Computed values

low-density amorphous InGaZnO$_4$ (5.53 g/cm³), O atom (bonded to 1 Ga and 3 Zn at 1.87 to 2.17 Å), defect-free, quenched sample 8
functional: r2SCAN with semicore states
remark: such values missed their lab check; a learned potential made the glass
¹⁷O C_Q: 4.65 MHz